Q: What does rev-vdW-DF2 give for CH3C(C)O adsorbed on Cu(111)?
A: The minimum adsorbate–surface C–Cu distance is 1.92 angstrom, the minimum adsorbate–surface O–Cu distance is 2.07 angstrom, the longest C-C bond length in the adsorbate is 1.50 angstrom, the length of the C–H bond in the adsorbed state is 1.10 angstrom and the length of the C–O bond in the adsorbed state is 1.28 angstrom.